First-principles data

With r2SCAN+rVV10, we obtain for a cluster of 5 copper atoms on a silanized, (101)-oriented α-cristobalite SiO2 substrate with 2.4 trimethylsilyloxy and 2.4 OH groups per square nanometre (lowest-energy non-flat-lying structure) (remark: may include a change of the surface itself; an atom lies within the surface) a shortest Cu-Cu distance within the cluster of 2.27 Å, a shortest distance to a surface H atom of 1.87 Å, a net Bader charge on the cluster of 0.08 e, a net Hirshfeld spin moment on the cluster of 0.8 μB and an adhesion energy against the free cluster frozen in this shape (positive if bound) of 2.09 eV.